DFT results

Cu2Al in I41/amd, (001) surface, 22.2 Å film / vdW-DF3-opt1 (remark: doubtful: it includes the strain energy of another functional's geometry) / surface energy: 1.63 J/m2
Pt4PdZn5 in P4/mmm, (101) surface, 11.2 Å film / r2SCAN+SOC (remark: doubtful: it includes the strain energy of another functional's geometry) / surface energy: 1.84 J/m2